When the insertion channel of the GeH2 + H3Si-F reaction is calculated with CCSD(T) at the basis limit, the ΔE‡ for insertion is 51.84 kJ/mol and the ΔE_rxn is -81.97 kJ/mol.